PBEsol + defect scattering theory predicts that a nearest-neighbor Nᵢ–Va(Al) pair in AuAl₂ [Fm3̄m, cubic] (remark: not checked against measurements; spin-orbit coupling would change it; only metastable, as the same atoms are lower as a pair) has a residual resistivity per atomic percent in the dilute limit of 22.1 μΩ cm per at.%. RPBE on rescaled r2SCAN geometries gives the substitutional-interstitial Ni-C pair (Ni on the Cu site) in Cu [Fm3̄m, cubic] (supercell with 108 lattice sites) (remark: not checked against measurements; only an order of magnitude, with no vibrational entropy) a log10 of the equilibrium association constant K = [XY]/([X][Y]) in dilute solution at 100 °C (pair and free-solute concentrations per host atom) of 7.4 and a log10 of the equilibrium association constant K = [XY]/([X][Y]) in dilute solution at 400 °C (pair and free-solute concentrations per host atom) of 4.4. r2SCAN meta-GGA predicts that Zn on Sn's site in rutile SnO2 [P42/mnm] (net spin 3 μB at charge +1 and 2 μB at charge 0) (remark: the same atoms are lower as another defect; one charge would lose its carrier to a band) has a mass-weighted displacement ΔQ between charge states +1 and 0 of 0.86 amu^½ Å and a maximum atomic displacement between charge states +1 and 0 of 0.05 angstrom. PBEsol ΔSCF on r2SCAN+rVV10 geometries gives a surface O atom (bonded to 2 Hf, and to Ta of the adsorbate; 0.2 Å below the adsorbate-free surface's top heavy atom) beside the adsorbed product of the step O-H* + Ta(NMe2)5 → O-Ta(NMe2)4* + HNMe2 on surface-hydroxylated m-HfO₂(001) (7.6 OH_br/nm²) (surface coverage 0.95 nm⁻²) (remark: its lab check passed, but had no case like this; the product may have lower forms) an O 1s BE (vs. E_vac of the adsorbate-free surface, one-point calibration to experiment) of 535.15 eV and an O 1s core-level shift with respect to the substrate line of -0.26 eV. ωB97X-D3(BJ) gives the gas-phase silylation Cu(hfac)(cod) + SiH4 → Cu(SiH3)(cod) + Hhfac (Hhfac: hexafluoroacetylacetone (enol), cod: 1,5-cyclooctadiene, hfac: hexafluoroacetylacetonate) a newly formed Cu–Si bond distance in product 1 of 2.28 angstrom, a Cu-Si Mayer BO (bond formed, product 1) of 0.99, a Hirshfeld atomic charge of copper in product 1 of 0.20 e, a length of the newly formed H–O bond in the second product of 0.99 angstrom and a Mayer's bond order for the new hydrogen-oxygen bond in the second-listed product of 0.88. HSE06 hybrid DFT predicts that a nearest-neighbor Hf(Ge)–Hᵢ pair in hexagonal GeO₂ (charge 0, spin 1/2, about C1 symmetry, nucleus: Ge with 4 O at 1.76 to 2.18 Å, with the most spin) (remark: this charge is never the stable one; the isotropic part lacks core polarization) has an isotropic component of the germanium-73 hyperfine tensor of -560 MHz and an anisotropic ⁷³Ge hyperfine coupling constant b (A∥ = a + 2b) of -15.3 MHz. rev-vdW-DF2 gives SiH₂Cl₂* → SiHCl₂* + H* on the Si-terminated NbSi₂(101̄2) surface with 3.9 N(CH₃)₂/nm² preadsorbed (1.53 nm² of surface per periodic cell) (remark: the surface itself rearranges; the layer rearranges into a higher form than its reference, and a lower one may exist; getting through the layer probably has a higher barrier) a dTS(Si-H), breaking bond of 1.95 angstrom, a rigid-slab imaginary frequency at the first-order saddle point, given as a positive number of 106 1/cm, a total net Bader charge of the adsorbed species in the TS geometry of -0.83 e and a ZPVE correction to the forward barrier height of -0.10 eV. RPBE predicts that La segregated at the Σ9 (221)[11̄0] symmetric tilt grain boundary in bcc Mo (area per solute atom of 0.89 nm²) (remark: only its sign in r2SCAN was checked against measurements) has a Δ(2γ_int) per solute atom in the Rice-Wang model, solute in the as-cleaved position (negative = embrittling) of -1.26 eV. r2SCAN + harmonic transition-state theory predicts that an intact Si–O bond near the interface between Al₂O₃ and Si(001) (0.0 Å into the Si from interface 1, the upper (001) face of Si against Al2O3, total charge 0, reaction: Si-O + HF → Si-F + H-O) (remark: one path at one site in one model; only H's modes are counted, with one too many at the saddle; no tunnelling; not checked against measurements) has a hydrogen/deuterium rate ratio of the forward reaction at 125 °C of 1.4, a hydrogen/deuterium rate ratio of the forward reaction at 400 °C of 1.2, a kr,H/kr,D at 125 °C of 2.0 and a kr,H/kr,D at 400 °C of 1.5. HSE06 on r2SCAN geometries gives an In atom (bonded to 6 O; 3.23 Å from the defect) at an O vacancy holding one H (charge -1; as H on metal; the missing O was bonded to 2 Ga; nearest metals Ga at 1.4 Å, Ga at 1.7 Å, Ga at 2.6 Å, In at 2.9 Å and In at 3.5 Å) in amorphous In-Ga oxide (In:Ga = 1:2) (remark: such values missed their lab check, which had only other elements; a learned potential made the glass; metals trap two of the electrons, and in HSE06 such forms are almost never as stable as charge +1) an indium-115 quadrupolar coupling C_Q of 253 MHz. r2SCAN meta-GGA predicts that a nearest-neighbor Hᵢ–Oᵢ pair in beta-Ga₂O₃ [C2/m, monoclinic] (total spin moment of 0 μB in the +1 charge state and 1 μB in the 0 charge state) (remark: one charge is never the lowest (negative U)) has a mass-weighted displacement ΔQ between charge states +1 and 0 of 5.33 amu^½ Å and a maximum atomic displacement between charge states +1 and 0 of 0.73 angstrom. PBE0-D3(BJ)//ωB97X-D3(BJ) gives the gas-phase ion-pair formation e⁻ + SnH(NMe2) → SnH⁻ + NMe2⁺ (rearranged) + e⁻ (remark: not checked against measurements) a thermochemical threshold Eth(0 K) of 7.28 eV.